| Compound | Symmetry | System | Theory | Lowest optical phonon at the zone centre (negative if imaginary) [cm⁻¹] |
|---|---|---|---|---|
| ordered Hg0.5Zn0.5Se0.5S0.5 | Cc | - | DFT (PBEsol) | 33.44 |
| HfPd6Cd | P4/mmm | - | HSE06 hybrid DFT | 86.08 |
| Y4PAsBiSb | P2/m | - | HSE06 hybrid DFT | 71.71 |
| Mg2Sc2Cu | I4/mmm | ε = -1.5% along [100], all other strain components zero | SevenNet-0 (machine-learned potential) | 96.39 |
| HfFeNiSi2 | I-4m2 | - | optPBE-vdW | 127.8 |
| Sr2LaYAg2Se6 | Cm | on the lattice of Sr2YLuAg2Se6 | DFT (PBEsol) | 26.70 |
| CrAsS4 | C2/m | - | rVV10 | 96.86 |
| CaGeTe2 | R-3m | - | DFT-LDA | 77.82 |